Simulation summary

Q: What does a constant relaxation time in r2SCAN with spin-orbit coupling give for Cu<sub>2</sub>ZnSiTe<sub>4</sub> (I-4) (temperature: 600, doping: 20)?
A: The Seebeck coefficient at 600 K and an electron concentration of 10²⁰ cm⁻³ in the constant relaxation time approximation is -141 μV K⁻¹ and the p-type Seebeck coefficient S (CRTA, p = 10²⁰ cm⁻³, T = 600 K) is 169 μV K⁻¹.

Q: What does Boltzmann transport at a constant relaxation time (r2SCAN's bands fitted to HSE06's, with spin-orbit coupling) give for Li<sub>4</sub>CaBi<sub>2</sub> (R-3m)?
A: The Seebeck coefficient at 600 K and an electron concentration of 10²⁰ cm⁻³ in the constant relaxation time approximation is -209 μV K⁻¹, the inertial (conductivity) effective mass at 600 K with 10²⁰ holes/cm³ is 0.35 m₀, the p-type Seebeck coefficient S (CRTA, p = 10²⁰ cm⁻³, T = 600 K) is 120 μV K⁻¹, the peak σS² along the most favorable axis relative to σS² along the least favorable axis at equal n-type doping (600 K) is 2.1, the best-to-worst-axis S²σ ratio at 600 K, at the hole concentration that maximizes the best-axis S²σ is 1.1 and the n-type N<sub>v</sub>*K* at 600 K and a carrier density of 10²⁰ cm⁻³ is 5.3.

Q: What does a constant relaxation time in r2SCAN with spin-orbit coupling give for Cu<sub>2</sub>SiS<sub>3</sub> (Imm2) (temperature: 600, doping: 20)?
A: The Seebeck coefficient at 600 K and an electron concentration of 10²⁰ cm⁻³ in the constant relaxation time approximation is -207 μV K⁻¹ and the p-type Seebeck coefficient S (CRTA, p = 10²⁰ cm⁻³, T = 600 K) is 255 μV K⁻¹.

Q: What does Boltzmann transport at a constant relaxation time (r2SCAN's bands fitted to HSE06's, with spin-orbit coupling) give for Sr<sub>2</sub>PdH<sub>4</sub> (Pnma) (temperature: 600, bands: hse06, doping: 20)?
A: The Seebeck coefficient at 600 K and an electron concentration of 10²⁰ cm⁻³ in the constant relaxation time approximation is -250 μV K⁻¹, the conductivity effective mass at an electron concentration of 10²⁰ cm⁻³ and 600 K is 0.81 m₀, the n-type N<sub>v</sub>*K* at 600 K and a carrier density of 10²⁰ cm⁻³ is 2.7, the maximum n-type power factor at 600 K (τ = 10 fs) is 26.4 μW/(cm K²), the best-axis power factor S²σ at optimal electron doping at 600 K for a relaxation time of 10 fs is 40.6 μW/(cm K²) and the peak σS² along the most favorable axis relative to σS² along the least favorable axis at equal n-type doping (600 K) is 6.4.

Q: What does a constant relaxation time in r2SCAN with spin-orbit coupling give for KCuTe (P6<sub>3</sub>/mmc) (temperature: 600, doping: 20)?
A: The Seebeck coefficient at 600 K and an electron concentration of 10²⁰ cm⁻³ in the constant relaxation time approximation is -115 μV K⁻¹ and the p-type Seebeck coefficient S (CRTA, p = 10²⁰ cm⁻³, T = 600 K) is 158 μV K⁻¹.

Task: estimate the a constant relaxation time in r2SCAN with spin-orbit coupling result for Ti<sub>2</sub>CO<sub>2</sub> (R-3m) (temperature: 600, doping: 20).
Answer: Seebeck coefficient at 600 K and an electron concentration of 10²⁰ cm⁻³ in the constant relaxation time approximation -347 μV K⁻¹ and p-type Seebeck coefficient S (CRTA, p = 10²⁰ cm⁻³, T = 600 K) 181 μV K⁻¹

Q: What does a constant relaxation time in r2SCAN with spin-orbit coupling give for LiMgP (P4/nmm) (temperature: 600, doping: 20)?
A: The Seebeck coefficient at 600 K and an electron concentration of 10²⁰ cm⁻³ in the constant relaxation time approximation is -231 μV K⁻¹ and the p-type Seebeck coefficient S (CRTA, p = 10²⁰ cm⁻³, T = 600 K) is 293 μV K⁻¹.

Q: What does a constant relaxation time in r2SCAN with spin-orbit coupling give for NaCuTe (P4/nmm) (temperature: 600, doping: 20)?
A: The Seebeck coefficient at 600 K and an electron concentration of 10²⁰ cm⁻³ in the constant relaxation time approximation is -135 μV K⁻¹ and the p-type Seebeck coefficient S (CRTA, p = 10²⁰ cm⁻³, T = 600 K) is 203 μV K⁻¹.